DFT results

rhombohedral S3 Se1 W2 in R3m, No. 160, -3.6% (0001) biaxial strain | r²SCAN+D3(BJ) | strain perpendicular to the (0001) plane: 1.896 %